Na5Ge3 (P63/mcm) by DFT-r2SCAN → net spin moment 0.00 μB per atom
RbHg2GaO4 (P42/n) by r²SCANh → net spin moment 0.00 μB per atom
O4RuV (P2/c, no. 13) by DFT-r2SCAN → net spin moment 0.00 μB per atom
ordered Hg0.75Zn0.25S (Pmn2_1, no. 31) by r²SCAN+rVV10 → net spin moment 0.00 μB per atom
K4PtRb4 (I4/m, no. 87) by DFT-r2SCAN (remark: the magnetic order is undecided) → net spin moment 0.00 μB per atom
Br2Ca6IN3 (P-3m1, no. 164) by DFT-r2SCAN → net spin moment 0.00 μB per atom
LiGaMo4O8 (F-43m) by DFT-r2SCAN → net spin moment 0.00 μB per atom
Se10Sn4Y9 (Cm, no. 8) by DFT-r2SCAN → net spin moment 0.00 μB per atom
γ-tellurium dioxide by DFT-HSE06 → net spin moment 0.00 μB per atom
InLa6Mg (P-6m2, no. 187) by DFT-r2SCAN (remark: the magnetic order is undecided) → net spin moment 0.12 μB per atom
Al2NP (I-42d, no. 122) by DFT-r2SCAN → net spin moment 0.00 μB per atom
As2CaGa2Ge2 (R-3m, no. 166) by r²SCAN+rVV10 → net spin moment 0.00 μB per atom
InP3RaTh (Cmcm, no. 63) by DFT-r2SCAN → net spin moment 0.00 μB per atom
antiperovskite IK3O by DFT-r2SCAN → net spin moment 0.00 μB per atom
CdGe8S (R3m, no. 160) by DFT-r2SCAN → net spin moment 0.00 μB per atom
Ca4GeSe5 (I4, no. 79) by r²SCAN+rVV10 → net spin moment 0.00 μB per atom
Sb(BO3)(TeO3) (P31c) by r²SCAN+rVV10 → net spin moment 0.00 μB per atom
BiRbSb (C2/m, no. 12) by DFT-r2SCAN → net spin moment 0.00 μB per atom
ordered Ge0.5Si0.5O2 (C222_1, no. 20) by DFT-r2SCAN → net spin moment 0.00 μB per atom
antiferrodistortive strontium titanate by r²SCAN+rVV10 → net spin moment 0.00 μB per atom
ordered ZrSe1.5S1.5 (Pm, no. 6) by r²SCAN+rVV10 → net spin moment 0.00 μB per atom
AlCuP4Si2 (I-42m, no. 121) by DFT-HSE06 → net spin moment 0.00 μB per atom
BeO3Zn2 (Imm2, no. 44) by r²SCAN+rVV10 → net spin moment 0.00 μB per atom
Na2Mo2O7 (sodium dimolybdate) (C2/m, no. 12) by DFT-HSE06 → net spin moment 0.00 μB per atom